First-principles data

1. AgAlCo<sub>2</sub> [P4/mmm]: HSE (remark: doubtful: it includes the strain energy of another functional's geometry) heat of formation -0.01 eV/atom
2. MgMnO<sub>8</sub>W<sub>2</sub> [P-1], 2 + 2 superlattice: HSE (remark: not the ground state) heat of formation -2.31 eV/atom
3. AsPSbY<sub>3</sub> [Pmmn], 2 + 2 superlattice: MS1 (remark: doubtful: it includes the strain energy of another functional's geometry) heat of formation -1.52 eV/atom
4. HfCoPdIn [P4/nmm]: PET-OMat-S (machine-learned potential) heat of formation -0.49 eV/atom
5. CrNi<sub>3</sub> [P4/mmm]: r²SCAN heat of formation 0.13 eV/atom
6. As<sub>2</sub>Fe<sub>3</sub>HfTi [R3m], 2 + 2 superlattice: MACE-MPA-0+D3(BJ) (machine-learned potential) heat of formation -0.51 eV/atom
7. Ni<sub>3</sub>Pd<sub>3</sub>Sn<sub>2</sub> [P2<sub>1</sub>/m], 2 + 2 superlattice: MACE-MPA-0 (machine-learned potential) heat of formation -0.30 eV/atom
8. Fe<sub>2</sub>InS<sub>2</sub> [I4/mmm]: r²SCAN (remark: doubtful: it includes the strain energy of another functional's geometry) heat of formation -0.17 eV/atom
9. AlGaO<sub>3</sub> [R3c]: HSE heat of formation -2.57 eV/atom
10. InMg<sub>2</sub>Pt<sub>3</sub> [P4/mmm]: r²SCAN heat of formation -0.76 eV/atom
11. GaNi<sub>3</sub>Te<sub>2</sub>, ultrathin sheet: HSE06+D3(BJ) (remark: doubtful: it includes the strain energy of another functional's geometry) heat of formation -0.23 eV/atom
12. RhSbTa<sub>6</sub> [Pm-3], 1 + 1 superlattice: MS-B86bl (remark: doubtful: it includes the strain energy of another functional's geometry) heat of formation -0.17 eV/atom
13. YCo2Ge [Cmcm]: HSE (remark: doubtful: it includes the strain energy of another functional's geometry) heat of formation -0.30 eV/atom
14. AgLi<sub>2</sub>Y [F-43m]: GGA-PBEsol heat of formation -0.05 eV/atom
15. Ag<sub>2</sub>PdSr [Cmcm]: GGA-PBEsol heat of formation -0.29 eV/atom
16. AsBaCu [P6<sub>3</sub>/mmc]: GGA-PBEsol heat of formation -0.76 eV/atom
17. MoNbNi<sub>6</sub> [P-3m1], 2 + 2 superlattice: r²SCAN heat of formation -0.13 eV/atom
18. GeLa<sub>2</sub>Ni<sub>2</sub>SiSn<sub>2</sub> [Amm2], 1 + 1 superlattice: PET-OMat-S (machine-learned potential) heat of formation -0.72 eV/atom
19. Cu<sub>3</sub>NiPt<sub>4</sub> [P4/mmm]: GGA-PBEsol heat of formation -0.11 eV/atom
20. Co<sub>2</sub>Os<sub>3</sub>Ru<sub>3</sub>Sc<sub>4</sub> [R-3m], 2 + 2 superlattice: r²SCAN heat of formation -0.39 eV/atom
21. Cu<sub>3</sub>Hf [Pm-3m]: GGA-PBEsol heat of formation 0.11 eV/atom
22. PbS<sub>3</sub>Ti [Pm-3m]: TM (remark: doubtful: it includes the strain energy of another functional's geometry) heat of formation -0.89 eV/atom
23. MoPt<sub>4</sub>W [Pmmn], 2 + 2 superlattice: OFR2 (remark: doubtful: it includes the strain energy of another functional's geometry) heat of formation -0.37 eV/atom
24. Au<sub>2</sub>Ga [I4/mmm]: HSE heat of formation -0.11 eV/atom